Relaxed structures from a DFT study of interstitial N at the threading screw (c-type) dislocation in GaN (P63mc)

They can include metastable forms and reference structures, such as a clean host or a free molecule. Learned potentials proposed many of the starting structures, and made any amorphous part.

The defect in the dipole's cell (Ga336N337, charge +3, net moment 2 μB), relaxed in r2SCAN:
673
Lattice="17.5781 -19.2567 2.5678 20.6375 19.2567 -2.5087 0 0 10.3674" pbc="T T T"
N 15.391 13.295 -1.377
N 16.967 10.538 -1.333
N 23.311 10.565 -1.308
N 24.899 13.323 -1.29
N 20.139 10.554 -1.243
N 18.556 13.31 -1.181
N 21.728 13.322 -1.157
N 23.305 16.087 -0.98
Ga 13.751 8.712 -0.908
Ga 26.517 8.721 -0.897
N 20.137 16.078 -0.936
Ga 15.351 11.45 -0.789
Ga 15.348 5.966 -0.654
Ga 24.899 6 -0.693
Ga 16.942 8.709 -0.68
Ga 23.32 8.731 -0.674
Ga 24.924 11.467 -0.735
Ga 20.131 8.72 -0.6
Ga 18.54 11.458 -0.613
Ga 21.73 11.468 -0.596
Ga 16.95 14.197 -0.557
Ga 18.536 5.971 -0.512
Ga 21.719 5.983 -0.522
Ga 20.136 14.207 -0.451
Ga 23.324 14.212 -0.503
Ga 23.294 3.249 -0.363
Ga 16.951 3.224 -0.331
Ga 20.126 3.231 -0.289
N 4.265 3.236 -0.231
Ga 18.546 16.949 -0.224
Ga 21.717 16.959 -0.211
Ga 12.21 0.499 0.014
Ga 15.38 0.476 -0.018
Ga 18.55 0.473 -0.008
Ga 21.707 0.485 -0.004
N 32.808 3.198 0.023
N 7.501 3.225 0.088
Ga 2.64 2.288 0.249
N 9.282 0.351 0.266
Ga 23.363 -2.264 0.37
Ga 5.825 2.284 0.387
Ga 34.472 2.261 0.4
N 28.246 -3.173 0.516
Ga 13.822 -2.286 0.46
N 31.223 5.947 0.471
N 9.05 5.956 0.522
Ga 26.547 -2.228 0.611
Ga 31.251 2.241 0.699
N 29.552 3.182 0.669
N 10.616 8.715 0.707
N 29.655 8.722 0.726
Ga 24.967 -5.016 0.783
N 8.953 -3.159 0.777
N 7.431 -5.934 0.916
Ga 12.242 -5.046 0.886
Ga 10.645 -2.293 0.904
Ga 9.042 2.413 0.901
N 10.727 3.225 0.852
Ga 7.392 5.046 0.894
Ga 32.872 5.013 0.851
N 28.053 5.961 0.919
N 12.217 5.957 0.986
N 13.787 8.711 1.047
Ga 10.649 -7.789 1.13
Ga 26.56 -7.778 1.088
N 26.482 8.73 1.059
Ga 28.137 -5.013 1.204
N 31.415 -3.196 1.187
Ga 8.982 7.797 1.163
N 15.384 11.456 1.164
N 24.899 11.494 1.22
N 5.821 -3.174 1.327
N 26.386 3.249 1.298
Ga 29.699 5.017 1.309
N 15.365 5.933 1.301
N 24.867 5.985 1.261
N 16.957 8.698 1.273
N 23.299 8.733 1.278
N 18.55 11.469 1.34
Ga 9.064 -5.013 1.355
N 13.791 3.151 1.443
Ga 10.58 5.059 1.414
N 18.538 5.942 1.441
N 21.708 5.958 1.431
N 20.129 8.713 1.353
N 21.721 11.485 1.356
N 16.977 14.225 1.396
Ga 7.477 -7.787 1.491
Ga 29.735 -7.786 1.458
N 34.551 -3.184 1.538
Ga 12.161 7.808 1.548
Ga 28.11 7.8 1.535
N 20.141 14.237 1.502
N 23.313 14.25 1.451
Ga 29.759 -2.349 1.565
N 27.895 0.417 1.616
N 16.956 3.174 1.625
N 23.285 3.197 1.593
Ga 31.343 -5.065 1.704
N 7.184 -0.394 1.711
N 20.125 3.187 1.666
Ga 13.752 10.551 1.657
Ga 26.52 10.559 1.71
N 18.558 16.992 1.731
N 21.724 17 1.743
Ga 5.875 -5.05 1.788
N 4.188 -0.4 1.829
Ga 27.984 2.399 1.813
Ga 26.487 5.105 1.801
Ga 15.345 7.798 1.844
Ga 24.913 7.828 1.839
Ga 7.399 -2.292 1.905
N 1.059 -0.415 1.866
N 30.03 -0.395 1.857
N 33.024 -0.402 1.889
N 36.136 -0.422 1.933
N 15.386 0.405 1.938
N 18.557 0.423 1.948
N 24.884 0.429 1.924
Ga 13.754 5.05 1.877
Ga 16.947 10.537 1.898
Ga 23.326 10.563 1.924
Ga 15.366 13.268 1.856
Ga 24.925 13.307 1.939
N 12.221 0.326 1.968
N 21.725 0.431 1.953
Ga 18.538 7.799 1.996
Ga 21.727 7.812 1.994
Ga 20.137 10.55 1.989
N 29.183 0.481 2.109
Ga 12.222 2.267 2.066
Ga 16.945 5.052 2.096
Ga 23.312 5.073 2.068
Ga 18.546 13.286 2.05
Ga 21.733 13.299 2.074
Ga 4.25 -2.293 2.206
N 20.186 -2.326 2.248
Ga 32.957 -2.308 2.183
N 2.64 2.347 2.204
Ga 20.13 5.059 2.154
Ga 23.323 16.046 2.249
N 15.409 -16.031 2.315
N 18.626 -16.023 2.262
N 16.996 -2.334 2.263
N 23.385 -2.323 2.329
Ga 8.781 0.364 2.308
Ga 15.378 2.3 2.315
Ga 24.878 2.333 2.259
N 5.823 2.361 2.336
Ga 20.138 16.036 2.294
N 13.816 -2.35 2.412
Ga 18.548 2.305 2.388
Ga 21.717 2.315 2.38
N 34.482 2.338 2.359
N 17.008 -13.291 2.506
N 20.222 -13.286 2.517
N 18.6 -5.073 2.473
N 21.8 -5.065 2.526
N 18.61 -10.551 2.604
N 17.004 -7.815 2.62
N 20.208 -7.809 2.611
N 15.404 -5.079 2.567
N 26.602 -2.335 2.587
Ga 2.619 0.46 2.607
Ga 5.715 0.463 2.623
N 13.792 -13.3 2.655
N 23.433 -13.29 2.704
N 15.401 -10.556 2.679
N 21.818 -10.547 2.686
N 24.998 -5.053 2.738
Ga 13.848 -0.457 2.742
Ga 16.99 -0.454 2.688
Ga 20.149 -0.446 2.689
Ga 23.301 -0.432 2.711
Ga 26.398 -0.447 2.749
Ga 34.586 0.441 2.706
Ga 37.702 0.454 2.681
N 31.299 2.359 2.663
Ga 17.029 -16.973 2.813
N 13.803 -7.816 2.782
N 23.409 -7.8 2.755
N 12.216 -5.079 2.839
Ga 31.614 0.499 2.809
N 7.438 5.036 2.847
N 32.857 5.074 2.806
N 12.196 -10.549 2.902
N 25.017 -10.543 2.925
N 10.661 -2.365 2.867
N 8.984 2.217 2.876
N 26.601 -7.783 3.044
Ga 15.434 -3.214 3.048
Ga 18.6 -3.205 2.965
Ga 21.779 -3.194 3.003
Ga 4.209 3.213 2.996
Ga 15.424 -14.228 3.13
Ga 18.613 -14.219 3.067
N 10.607 -7.777 3.086
Ga 10.807 -0.509 3.08
N 9.031 7.77 3.12
Ga 21.796 -14.216 3.16
Ga 17.016 -11.472 3.235
Ga 20.202 -11.464 3.242
Ga 17.019 -5.965 3.19
Ga 20.198 -5.955 3.174
N 28.199 -5.023 3.162
Ga 24.965 -3.177 3.181
Ga 32.914 3.204 3.234
Ga 15.426 -8.724 3.332
Ga 18.609 -8.714 3.251
Ga 21.792 -8.706 3.322
Ga 23.377 -5.944 3.308
N 9.011 -4.991 3.316
Ga 12.295 -3.238 3.333
Ga 7.376 3.167 3.306
N 29.641 5.006 3.267
Ga 13.828 -11.477 3.383
Ga 23.384 -11.46 3.41
N 7.435 -7.76 3.449
N 29.78 -7.781 3.414
Ga 13.845 -5.978 3.366
N 10.629 4.983 3.374
Ga 24.971 -8.699 3.543
N 29.899 -2.359 3.53
N 12.201 7.766 3.505
N 28.069 7.784 3.492
Ga 12.236 -8.718 3.559
Ga 26.551 -5.934 3.613
N 13.787 10.54 3.612
Ga 10.647 -11.481 3.674
Ga 10.652 -5.95 3.715
N 31.403 -5.06 3.655
N 5.848 -4.986 3.746
Ga 28.174 -3.19 3.725
Ga 8.977 5.941 3.748
Ga 31.292 5.93 3.697
N 26.488 10.558 3.665
N 27.928 2.302 3.752
Ga 29.655 3.168 3.847
N 13.793 4.999 3.833
N 26.446 5.061 3.755
N 15.372 7.775 3.799
N 24.887 7.812 3.792
N 15.379 13.309 3.807
Ga 9.062 -8.709 3.893
Ga 28.145 -8.699 3.879
N 7.43 -2.175 3.865
N 18.547 7.786 3.948
N 21.718 7.799 3.946
Ga 10.569 8.713 3.935
N 16.963 10.543 3.85
N 20.136 10.556 3.941
N 23.31 10.566 3.877
N 24.898 13.323 3.894
Ga 9.059 -3.189 3.986
N 12.248 2.194 4.015
N 16.959 5.018 4.049
N 23.292 5.045 4.021
Ga 29.702 8.705 3.953
N 18.549 13.317 4.004
N 21.724 13.325 4.028
Ga 29.739 -5.954 4.051
Ga 7.474 -5.948 4.145
N 32.994 -2.269 4.134
Ga 10.611 3.188 4.058
N 20.128 5.03 4.106
Ga 28.108 5.958 4.145
N 4.262 -2.238 4.16
N 24.852 2.29 4.209
Ga 12.164 5.96 4.215
N 20.125 16.084 4.249
N 23.3 16.089 4.205
N 15.377 2.252 4.268
N 18.545 2.266 4.341
N 21.708 2.276 4.333
Ga 13.751 8.714 4.276
Ga 26.52 8.718 4.287
Ga 31.381 -3.282 4.412
Ga 15.346 11.459 4.393
Ga 24.924 11.466 4.449
Ga 26.472 3.279 4.547
Ga 15.349 5.967 4.53
Ga 24.904 5.998 4.494
Ga 16.941 8.712 4.504
Ga 23.321 8.731 4.511
Ga 5.885 -3.198 4.553
Ga 29.87 -0.674 4.556
N 16.958 -0.49 4.642
N 20.139 -0.483 4.643
N 2.667 0.5 4.56
N 5.87 0.523 4.557
N 37.705 0.494 4.635
Ga 20.131 8.722 4.584
Ga 18.537 11.462 4.571
Ga 21.729 11.469 4.588
Ga 16.94 14.206 4.627
N 13.756 -0.499 4.698
N 23.297 -0.477 4.664
N 26.404 -0.455 4.687
N 31.416 0.419 4.725
N 34.546 0.485 4.663
Ga 13.765 3.224 4.668
Ga 18.537 5.972 4.671
Ga 21.721 5.984 4.662
Ga 20.131 14.21 4.734
Ga 23.322 14.213 4.681
N 17.031 -16.918 4.77
Ga 34.539 -3.239 4.766
Ga 27.987 0.578 4.832
Ga 23.301 3.251 4.823
N 18.585 -3.228 4.919
Ga 7.485 -0.447 4.942
Ga 16.953 3.224 4.853
Ga 20.13 3.231 4.896
N 18.617 -14.174 5.021
N 15.378 -3.231 5.004
N 21.792 -3.222 4.96
N 10.467 -0.384 5.04
N 4.267 3.236 4.953
Ga 18.53 16.953 4.962
Ga 21.71 16.96 4.973
N 15.416 -14.179 5.085
N 21.815 -14.173 5.114
N 16.996 -5.968 5.144
N 20.204 -5.965 5.128
N 25.008 -3.211 5.143
Ga 1.077 -0.467 5.099
Ga 4.258 -0.463 5.065
Ga 32.995 -0.527 5.148
N 17.01 -11.442 5.189
N 20.214 -11.439 5.195
N 18.607 -8.704 5.204
Ga 36.13 -0.48 5.169
Ga 12.211 0.499 5.198
Ga 15.382 0.476 5.166
Ga 18.555 0.474 5.177
Ga 21.717 0.486 5.183
Ga 24.855 0.526 5.153
N 32.839 3.216 5.198
N 13.806 -11.447 5.337
N 15.401 -8.708 5.285
N 21.815 -8.706 5.276
N 13.788 -5.968 5.321
N 23.414 -5.96 5.265
N 12.162 -3.213 5.293
N 7.501 3.225 5.272
N 23.418 -11.456 5.364
Ga 2.642 2.288 5.433
Ga 15.446 -16.054 5.542
Ga 18.618 -16.046 5.49
N 12.196 -8.712 5.515
N 25.015 -8.713 5.499
Ga 16.999 -2.285 5.492
Ga 20.181 -2.279 5.476
N 9.282 0.35 5.451
N 10.607 -11.478 5.631
N 26.615 -5.949 5.572
Ga 13.823 -2.286 5.643
Ga 23.365 -2.261 5.556
Ga 5.826 2.284 5.571
Ga 34.487 2.267 5.585
Ga 17.021 -13.299 5.735
Ga 20.201 -13.293 5.747
N 10.587 -5.945 5.673
Ga 18.603 -5.038 5.703
N 28.248 -3.169 5.683
N 31.231 5.948 5.656
N 9.051 5.955 5.706
Ga 18.609 -10.544 5.834
N 9.019 -8.71 5.849
N 28.194 -8.719 5.836
Ga 20.201 -7.788 5.842
Ga 15.42 -5.044 5.797
Ga 21.787 -5.028 5.756
Ga 26.551 -2.249 5.799
N 29.592 3.176 5.809
Ga 13.841 -13.302 5.881
Ga 23.382 -13.303 5.931
Ga 15.425 -10.55 5.908
Ga 21.794 -10.542 5.916
Ga 17.015 -7.795 5.851
Ga 31.291 2.275 5.869
N 10.616 8.712 5.89
N 29.656 8.719 5.91
Ga 13.83 -7.803 6.012
Ga 23.384 -7.782 5.985
N 29.786 -5.945 6.007
Ga 24.967 -5.015 5.969
N 8.952 -3.159 5.961
N 10.728 3.224 6.036
Ga 32.883 5.02 6.039
Ga 12.237 -10.558 6.129
N 7.431 -5.935 6.1
Ga 12.242 -5.046 6.07
Ga 10.645 -2.293 6.088
Ga 9.043 2.412 6.085
Ga 7.392 5.045 6.077
N 28.066 5.949 6.101
Ga 24.976 -10.544 6.153
N 12.218 5.955 6.169
N 13.789 8.707 6.231
N 26.486 8.723 6.242
Ga 10.649 -7.79 6.314
Ga 26.561 -7.776 6.271
Ga 8.982 7.796 6.346
N 15.389 11.448 6.346
Ga 28.14 -5.003 6.383
N 31.37 -3.161 6.358
N 24.891 5.957 6.447
N 24.901 11.491 6.404
Ga 9.063 -5.013 6.539
N 5.819 -3.174 6.511
N 26.484 3.172 6.501
Ga 29.709 5 6.483
N 15.368 5.931 6.485
N 16.96 8.695 6.457
N 20.133 8.71 6.536
N 23.308 8.722 6.463
N 18.553 11.467 6.523
N 21.725 11.481 6.54
Ga 29.735 -7.783 6.642
N 13.793 3.151 6.627
Ga 10.581 5.059 6.598
N 18.543 5.939 6.625
N 21.719 5.951 6.616
N 16.981 14.225 6.579
N 23.314 14.249 6.635
Ga 7.477 -7.788 6.675
N 34.526 -3.17 6.722
Ga 12.162 7.806 6.731
Ga 28.113 7.79 6.717
N 20.143 14.237 6.686
Ga 29.714 -2.258 6.792
N 16.961 3.172 6.809
N 23.314 3.185 6.778
Ga 13.755 10.546 6.84
Ga 31.327 -5.04 6.883
N 7.181 -0.393 6.895
N 28.229 0.348 6.882
N 20.137 3.183 6.851
Ga 26.521 10.554 6.893
N 18.56 16.993 6.914
N 21.725 17 6.926
Ga 5.874 -5.05 6.972
N 4.182 -0.399 7.013
Ga 28.12 2.292 6.997
Ga 26.518 5.059 6.979
Ga 15.347 7.795 7.028
Ga 24.923 7.811 7.02
Ga 15.374 13.258 7.036
Ga 7.397 -2.292 7.089
N 1.043 -0.413 7.052
N 32.91 -0.39 7.102
N 36.092 -0.414 7.124
N 29.525 -0.289 7.148
N 15.39 0.404 7.122
N 18.567 0.421 7.132
N 21.751 0.426 7.138
N 24.947 0.411 7.107
Ga 13.755 5.049 7.061
Ga 16.951 10.532 7.081
Ga 23.33 10.556 7.107
Ga 24.926 13.305 7.122
N 12.223 0.326 7.152
Ga 12.224 2.266 7.25
Ga 18.541 7.796 7.179
Ga 21.732 7.807 7.178
Ga 20.139 10.547 7.172
Ga 18.549 13.284 7.233
Ga 16.948 5.051 7.28
Ga 20.137 5.056 7.337
Ga 23.325 5.062 7.252
Ga 21.735 13.297 7.257
N 18.63 -16.022 7.446
Ga 4.246 -2.292 7.39
N 16.998 -2.334 7.447
N 20.192 -2.327 7.432
Ga 32.915 -2.309 7.373
N 2.636 2.347 7.388
Ga 24.918 2.314 7.438
Ga 23.323 16.046 7.432
N 15.42 -16.027 7.499
N 23.399 -2.325 7.514
Ga 8.779 0.363 7.493
Ga 15.381 2.299 7.499
N 34.456 2.34 7.544
N 5.821 2.361 7.52
Ga 20.139 16.036 7.477
N 13.817 -2.35 7.596
Ga 18.555 2.304 7.571
Ga 21.734 2.311 7.563
N 17.012 -13.289 7.689
N 20.223 -13.285 7.701
N 18.602 -5.072 7.656
N 21.802 -5.064 7.71
N 13.799 -13.294 7.838
N 18.611 -10.549 7.788
N 17.005 -7.814 7.804
N 20.209 -7.808 7.795
N 15.405 -5.078 7.751
N 26.635 -2.357 7.773
Ga 2.61 0.46 7.791
Ga 5.711 0.463 7.807
N 31.24 2.402 7.845
N 23.434 -13.291 7.887
N 15.403 -10.554 7.862
N 21.819 -10.547 7.87
N 23.41 -7.799 7.939
N 25.001 -5.051 7.924
Ga 13.85 -0.457 7.925
Ga 16.995 -0.453 7.871
Ga 20.163 -0.446 7.872
Ga 23.341 -0.435 7.895
Ga 26.53 -0.446 7.886
Ga 34.518 0.444 7.898
Ga 31.401 0.532 7.903
Ga 37.677 0.454 7.866
Ga 17.035 -16.972 7.998
N 13.804 -7.815 7.966
N 12.216 -5.079 8.023
N 7.437 5.036 8.031
N 32.85 5.068 7.995
N 12.197 -10.548 8.086
N 25.016 -10.546 8.108
Ga 18.604 -3.204 8.148
N 10.661 -2.365 8.051
N 8.983 2.217 8.06
N 26.599 -7.791 8.227
Ga 15.436 -3.213 8.232
Ga 21.787 -3.192 8.187
Ga 4.206 3.212 8.18
Ga 15.428 -14.225 8.314
Ga 18.615 -14.218 8.251
Ga 21.797 -14.216 8.344
N 10.607 -7.778 8.27
N 28.199 -5.052 8.345
Ga 10.808 -0.509 8.263
N 9.03 7.769 8.304
Ga 17.018 -11.47 8.419
Ga 20.203 -11.463 8.426
Ga 18.61 -8.713 8.434
Ga 17.02 -5.964 8.374
Ga 20.199 -5.953 8.357
Ga 24.982 -3.17 8.369
Ga 32.884 3.194 8.431
Ga 15.427 -8.722 8.516
Ga 21.793 -8.705 8.506
Ga 13.845 -5.977 8.549
Ga 23.379 -5.941 8.492
N 9.011 -4.992 8.499
Ga 12.296 -3.238 8.517
Ga 7.375 3.167 8.489
N 29.627 5.016 8.451
Ga 13.83 -11.474 8.567
Ga 23.384 -11.461 8.594
N 7.435 -7.762 8.632
N 29.782 -7.79 8.598
N 10.628 4.982 8.558
Ga 12.237 -8.718 8.743
Ga 24.97 -8.703 8.726
N 29.921 -2.457 8.727
N 12.201 7.765 8.688
N 28.065 7.789 8.674
Ga 26.548 -5.945 8.795
N 31.414 -5.079 8.834
N 13.788 10.538 8.796
N 26.488 10.559 8.848
Ga 10.649 -11.482 8.858
Ga 10.652 -5.95 8.898
N 5.848 -4.987 8.929
Ga 28.179 -3.234 8.918
N 26.443 5.06 8.931
Ga 8.976 5.94 8.932
Ga 31.286 5.932 8.879
N 7.43 -2.175 9.048
N 27.92 2.283 8.957
N 13.792 4.998 9.017
N 15.372 7.774 8.983
N 24.887 7.811 8.973
Ga 9.062 -8.711 9.076
Ga 28.145 -8.702 9.063
Ga 29.613 3.207 9.082
N 18.547 7.784 9.131
N 21.718 7.798 9.13
Ga 10.569 8.712 9.118
Ga 29.701 8.706 9.137
Ga 29.747 -5.964 9.233
Ga 9.06 -3.189 9.17
N 12.247 2.194 9.198
Ga 10.61 3.187 9.241
N 16.958 5.017 9.233
N 23.29 5.042 9.205
Ga 7.474 -5.949 9.328
N 32.996 -2.275 9.32
N 4.262 -2.238 9.344
Ga 29.733 -0.666 9.342
N 20.127 5.03 9.29
Ga 28.097 5.968 9.33
N 24.84 2.28 9.387
Ga 12.163 5.959 9.398
N 15.376 2.252 9.451
N 18.542 2.266 9.524
N 21.703 2.275 9.515
Ga 31.403 -3.308 9.61
Ga 5.885 -3.198 9.736
N 2.665 0.5 9.743
N 5.869 0.523 9.74
Ga 26.449 3.284 9.714
N 16.956 -0.49 9.825
N 20.131 -0.485 9.824
N 23.278 -0.483 9.845
N 26.347 -0.488 9.838
N 34.522 0.483 9.843
N 37.697 0.493 9.817
Ga 34.542 -3.237 9.949
N 13.755 -0.5 9.881
N 31.321 0.389 9.869
Ga 13.764 3.224 9.851
N 17.021 -16.918 9.954
Ga 27.927 0.54 9.972
N 18.584 -3.229 10.103
N 21.79 -3.225 10.144
Ga 7.484 -0.447 10.125
N 18.614 -14.176 10.205
N 15.378 -3.231 10.188
Ga 4.256 -0.463 10.247
N 10.467 -0.384 10.223
N 15.412 -14.183 10.269
N 21.814 -14.173 10.298
N 16.995 -5.969 10.328
N 20.204 -5.966 10.312
N 25.01 -3.214 10.329
Ga 1.072 -0.466 10.28
Ga 32.933 -0.509 10.29
Ga 36.115 -0.477 10.346
Ga 24.836 0.517 10.326
N 17.008 -11.444 10.373
N 20.213 -11.44 10.379
N 18.607 -8.705 10.387
N 23.413 -5.961 10.449
N 23.417 -11.456 10.548
N 13.804 -11.45 10.522
N 15.4 -8.709 10.469
N 21.814 -8.706 10.46
N 13.788 -5.968 10.505
N 12.162 -3.213 10.477
Ga 15.43 -16.058 10.727
Ga 18.611 -16.048 10.674
N 12.196 -8.712 10.699
N 25.014 -8.714 10.683
Ga 16.998 -2.286 10.676
Ga 20.18 -2.28 10.659
N 10.605 -11.476 10.815
N 26.614 -5.952 10.755
Ga 17.017 -13.302 10.919
Ga 20.199 -13.294 10.93
N 10.588 -5.945 10.856
Ga 18.602 -5.039 10.886
Ga 21.787 -5.03 10.939
Ga 18.608 -10.545 11.018
N 9.019 -8.709 11.032
N 28.193 -8.72 11.02
Ga 17.014 -7.796 11.034
Ga 20.2 -7.789 11.025
Ga 15.42 -5.045 10.981
Ga 13.836 -13.307 11.066
Ga 23.381 -13.304 11.114
Ga 15.423 -10.552 11.092
Ga 21.794 -10.543 11.1
Ga 13.83 -7.803 11.196
Ga 23.384 -7.783 11.168
N 29.789 -5.947 11.191
Ga 12.236 -10.559 11.313
Ga 24.975 -10.545 11.337
